| crystal | space group | case | functional | remark | highest Γ-point phonon frequency [cm^-1] | measured |
|---|---|---|---|---|---|---|
| GaInLu₂N₄ | No. 38 | - | r²SCAN | without LO-TO splitting | 618 | - |
| wolframite-type WMgO₄ | - | - | r²SCAN | without LO-TO splitting | 921 | highest zone-centre phonon = 916.8 cm⁻¹ (wolframite, highest Raman-active mode (Ag); infrared modes not listed, Raman spectroscopy) |
| TiCu₂S₃ | No. 12 | - | PET-OMAD-S (machine-learned potential) | without LO-TO splitting | 380 | - |
| Zr₃GeO₈ | No. 121 | under +2.25% shear between [001] and [110] | r²SCAN | without LO-TO splitting | 765 | - |